First-principles data

Compound & Symmetry & Method & Electron effective mass m* [m_0] \\
\hline
LiCrPBr & #156 & r²SCAN & 0.92 \\